MnTe2S6 (C2/m), neutral Mn-on-Te antisite, pure-element reservoirs, 27-atom supercell by HSE06 hybrid DFT (remark: doubtful: it includes the strain energy of another functional's geometry) → formation energy -1.88 eV
Cd5Zn2Se3Te4 (P1), neutral interstitial F atom, pure-element reservoirs, 28-atom supercell by vdW-DF3-opt1 (remark: doubtful: it includes the strain energy of another functional's geometry) → formation energy -2.05 eV
AuAg14Zn (Amm2), neutral Zn-on-Ag antisite (site 1 of 7), 32-atom cell, from the pure elements by PET-OMAD-S (machine-learned potential) → formation energy -0.16 eV
Ca-Au-Al compound CaAuAl (Pnma), neutral interstitial Au, pure-element reservoirs, 24-atom supercell by DFT (PBEsol) → formation energy 1.24 eV
Na2GeO3 (Cm), neutral O interstitial, 36-atom cell, from the pure elements by HSE06 hybrid DFT (remark: doubtful: it includes the strain energy of another functional's geometry) → formation energy 1.60 eV
TaW3SSe7 (P3m1), neutral Se-site vacancy (site 6 of 7), pure-element reservoirs, 36-atom supercell by PET-OMat-S (machine-learned potential) (remark: doubtful: it includes the strain energy of another functional's geometry) → formation energy 3.08 eV
Ba-Pt-Zn compound BaPtZn3 (I4mm), neutral Zn-site vacancy (5-fold site), pure-element reservoirs, 25-atom supercell by HSE06 hybrid DFT (remark: doubtful: it includes the strain energy of another functional's geometry) → formation energy 0.32 eV
Sc-Rh-Ga compound ScRh4Ga3 (Pmmm), neutral Rh-site vacancy (next to 4 Ga and 4 Sc), pure-element reservoirs, 32-atom supercell by PET-MAD-S 1.6 (machine-learned potential) → formation energy 1.52 eV
HgO (mercuric oxide) (C2/c), neutral Hg-site vacancy, 36-atom simulation cell, Hg-rich chemical potentials by PET-MAD-S 1.6 (machine-learned potential) (remark: doubtful: it includes the strain energy of another functional's geometry) → formation energy 2.52 eV
SrAg5Se4 (strontium silver selenide) (Immm), neutral Se-site vacancy (4-fold site), pure-element reservoirs, 30-atom supercell by DFT (PBEsol) → formation energy 1.41 eV
LaTiSb2 (lanthanum titanium antimonide) (P4/nmm), neutral Ti-site vacancy, pure-element reservoirs, 32-atom supercell by PET-MAD-S 1.6 (machine-learned potential) → formation energy 1.00 eV
Y8SbAs3Te4 (R-3m), neutral As vacancy, 32-atom cell, from the pure elements by DFT (PBEsol) → formation energy 4.12 eV